Computed values

Mg3CdS4 (P-43m), (331) surface / r2SCAN / specific surface energy: 0.80 J/m²
Th5BS4 (I4/m), (310) surface / r2SCAN / specific surface energy: 1.00 J/m²
(0001) NaInCl$_3$ surface (R3, rhombohedral) / r2SCAN / specific surface energy: 0.11 J/m²
(1$\bar{1}$0) Ni$_7$PdGe$_8$ surface (P$\bar{1}$, triclinic), no spin / r2SCAN (remark: perhaps lowered by a distortion) / specific surface energy: 1.27 J/m²
(102) scandium(III) selenide surface (Fddd, orthorhombic) / r2SCAN+rVV10 / specific surface energy: 0.73 J/m²
SnAs4O12 (Pbcn), (101) surface / r2SCAN / specific surface energy: 0.72 J/m²
(211) A15 Mo$_3$Os surface / r2SCAN / specific surface energy: 3.20 J/m²
CuCd2AlS4 (I-4), (112) surface / r2SCAN / specific surface energy: 0.63 J/m²